Computed values

With SOGGA11, we obtain for Cu8Ni4In3Sn (#107) (remark: doubtful: it includes the strain energy of another functional's geometry) a ΔH_mix relative to Cu2NiSn (P4/nmm) and Cu2NiIn (P4/nmm) of -0.363 meV/atom.